| Compound | Case | Functional | Remark | Result |
|---|---|---|---|---|
| the reaction CH3OH* → CH2OH* + H* on Mo(110) precovered with 1.1 PhMe per nm² | 1.75 nm² cell | RPBE//rev-vdW-DF2 | - | activation energy (Ea) relative to the adsorbed reactant state 0.95 eV; transition-state energy relative to the separately adsorbed products 1.01 eV |
| H loss from cyclo[CH2CH2CH2CH2CH2CH2CHCH]* to the surface, giving cyclo[CH2CH2CH2CHCH2CH2CHCH]* + H*, on Rh(100) | - | r²SCAN+rVV10//rev-vdW-DF2 | the same calculation in rev-vdW-DF2 missed its lab check | activation energy (Ea) relative to the adsorbed reactant state 0.60 eV; Ea,app (from the gas-phase reactant) -1.66 eV |
| HCOOH* → HCOO* + H* on Ru(0001) precovered with 2.9 PF3/nm² | lateral cell area: 1.02 nm² | RPBE//rev-vdW-DF2 | - | activation energy (Ea) relative to the adsorbed reactant state 0.46 eV; transition-state energy relative to the separately adsorbed products 1.21 eV; ETS(covered) − ETS(clean), both relative to the gas phase 0.06 eV |
| CH2CHCH2(ads) → CH2CHCH(ads) + H(ads) on Al-terminated NiAl(100) | - | r²SCAN+rVV10//rev-vdW-DF2 | the same calculation in rev-vdW-DF2 missed its lab check | activation energy (Ea) relative to the adsorbed reactant state 1.34 eV |
| the reaction MoH2Cp2* → MoH2(cyclo[CCHCHCHCH])(Cp)* + H* on Si-terminated tetragonal MoSi2(112) precovered with 3.6 N(CH3)2 per nm² | 1.65 nm² cell | RPBE//rev-vdW-DF2 | the reactant is unbound in this method, so this means little | activation energy (Ea) relative to the adsorbed reactant state 1.82 eV |
| SiHBr2* → SiBr2* + H* on Si-terminated HfSi(210) (b < c < a) | - | RPBE//rev-vdW-DF2 | - | activation energy (Ea) relative to the adsorbed reactant state 0.89 eV |
| reaction Ir(C2H4)2(Cp)* → Ir(C2H4)2* + (Cp)* on Ir(211) precovered with 7.7 NH per nm² | lateral cell area: 1.82 nm² | optB88-vdW//rev-vdW-DF2 | the same calculation in rev-vdW-DF2 missed its lab check on clean surfaces' barriers; an adsorbate's ring lies on the surface, and has nearly left its metal | activation energy (Ea) relative to the adsorbed reactant state 0.21 eV |
| reaction C2H5* → C2H4* + H* on Al-terminated Al3Ta(110) precovered with 4.3 C2H5 per nm² | lateral cell area: 1.4 nm² | optB88-vdW//rev-vdW-DF2 | the same calculation in rev-vdW-DF2 missed its lab check on clean surfaces' barriers | activation energy (Ea) relative to the adsorbed reactant state 1.20 eV; transition-state energy relative to the separately adsorbed products 0.82 eV |
| reaction Al(CH3)(Cp)* → Al(CH3)* + (Cp)* on Al/Cu-terminated θ-CuAl2(101) | - | r²SCAN+rVV10//rev-vdW-DF2 | the same calculation in rev-vdW-DF2 missed its lab check | activation energy (Ea) relative to the adsorbed reactant state 0.25 eV |
| the reaction Si3H8* → SiH3SiHSiH3* + H* on Si-terminated CoSi2(111) precovered with 3.4 (EtCp) per nm² | 1.49 nm² cell | rev-vdW-DF2 | this method missed its lab check on clean surfaces' barriers; the layer has a lower arrangement that the search missed | activation energy (Ea) relative to the adsorbed reactant state 1.94 eV; Ea,app (from the gas-phase reactant) 1.49 eV |
| SiCl2SiCl3* → SiCl3* + SiCl2* on Si/Ti-terminated Ti5Si3(0001) | - | optB88-vdW//rev-vdW-DF2 | the same calculation in rev-vdW-DF2 missed its lab check; the program warned about an electronic state | activation energy (Ea) relative to the adsorbed reactant state 0.38 eV |
| surface reaction SiH2Cl2(ads) → SiHCl2(ads) + H(ads) on Co/Si-terminated CoSi(100) initially covered with CH2CHCH2 at 3.4 per nm² | lateral cell area: 1.17 nm² | optB88-vdW//rev-vdW-DF2 | the same calculation in rev-vdW-DF2 missed its lab check on clean surfaces' barriers; the layer rearranges into a higher form than its reference, and a lower one may exist; an adsorbed state may be short-lived; it may split as it lands | activation energy (Ea) relative to the adsorbed reactant state 0.22 eV |
| the reaction Al(C2H5)F2* → Al(C2H5)F* + F* on Al-terminated Ni2Al3(10-11) | - | RPBE//rev-vdW-DF2 | - | activation energy (Ea) relative to the adsorbed reactant state 0.44 eV; Ea,app (from the gas-phase reactant) -1.30 eV |
| the reaction SiHF2* → SiF2* + H* on Pt(111) | - | r²SCAN+rVV10//rev-vdW-DF2 | the same calculation in rev-vdW-DF2 missed its lab check; the saddle is mainly another motion than the bond's breaking | activation energy (Ea) relative to the adsorbed reactant state 0.05 eV |
| reaction NH* → H* + N* on Al/Co-terminated CoAl(110) precovered with 14.3 Al per nm² | lateral cell area: 0.91 nm² | rev-vdW-DF2 | this method missed its lab check on clean surfaces' barriers | activation energy (Ea) relative to the adsorbed reactant state 1.71 eV; ETS(covered) − ETS(clean), both relative to the gas phase -0.48 eV |
| loss of Cl from Al(N(CH3)2)2Cl* to form Al(N(CH3)2)2* + Cl* on the RuAl(110) facet with a mixed aluminum–ruthenium top layer | - | optB88-vdW//rev-vdW-DF2 | the same calculation in rev-vdW-DF2 missed its lab check; the top lies below the separated reactants or products | activation energy (Ea) relative to the adsorbed reactant state 0.45 eV; Ea,app (from the gas-phase reactant) -2.53 eV |